Calculated properties

crystal, system, functional, length of the newly formed Ge–F bond in the product [Å], length of the newly formed Ge–H bond in the product [Å]
(110) surface of germanium with every outermost atom terminated by a single hydrogen atom, "etch step (*Ge)(*GeH)GeF2 + HF(g) + HF(g) → (*GeH)GeF3 + *GeH + HF(g) (HF breaking the Ge-Ge back bond, with a second HF as the proton's relay; once the site has reacted with 1 HF), simulation box with 1.36 nm² in-plane area", r²SCAN+rVV10, 1.74, 1.54